Calculated properties

## Mo3S2Se4, V_Se[0] defect (site 1 of 4) in a sheet, 27-atom cell
DFT (LDA) results
remark: doubtful
E_vac − E_CBM: 4.46 eV

## ZnSb2 [P21/c], (001) surface, 8.6 Å film
vdW-DF2 results
E_vac − E_CBM: 3.92 eV

## NdBr3 [Cmcm], sheet, 2 layers
rVV10+SOC results
E_vac − E_CBM: 6.19 eV

## Pb2SSe [P4/nmm], (110) surface, 12.3 Å film
DFT-r2SCAN results
E_vac − E_CBM: 2.98 eV